Ta<sub>2</sub>W<sub>2</sub>C<sub>3</sub>Si in C2/m
functional: PET-MAD-S 1.6 (machine-learned potential)
remark: without LO-TO splitting
ω<sub>max</sub>(Γ): 669 1/cm

Hg<sub>2</sub>ZnO<sub>3</sub> in Cmc2<sub>1</sub>
functional: MACE-MPA-0+D3(BJ) (machine-learned potential)
remark: without LO-TO splitting
ω<sub>max</sub>(Γ): 501 1/cm

CrSeBr in P3m1
functional: rVV10
remark: without LO-TO splitting
ω<sub>max</sub>(Γ): 281 1/cm

TaW<sub>5</sub>Mo in Fmm2
functional: MACE-MPA-0 (machine-learned potential)
remark: without LO-TO splitting
ω<sub>max</sub>(Γ): 220 1/cm

Ta<sub>5</sub>Cu in C2/m
functional: EAM (force field)
remark: doubtful: it relaxed to a cell whose proportions differ from the given one's by over 8%; without LO-TO splitting
ω<sub>max</sub>(Γ): 190 1/cm

Ca<sub>3</sub>AuSn<sub>3</sub>Ge<sub>2</sub> in P-62m
functional: GGA-PBEsol
remark: without LO-TO splitting
ω<sub>max</sub>(Γ): 182 1/cm

ScPoBr in Pmmn
functional: rVV10
remark: without LO-TO splitting
ω<sub>max</sub>(Γ): 235 1/cm

NbIr<sub>5</sub>Ga<sub>4</sub> in P4/mmm
functional: SevenNet-l3i5 (machine-learned potential)
remark: without LO-TO splitting
ω<sub>max</sub>(Γ): 277 1/cm